Formula; Space group; Theory; Result
Mg3 Pb4 S7; R-3m; hybrid DFT (HSE06); cell volume per atom 22.5 Å³/atom
Pb3 Se2 Te2 Zn1; Cmmm; MACE-MPA-0 (machine-learned potential); bulk modulus B0 40 GPa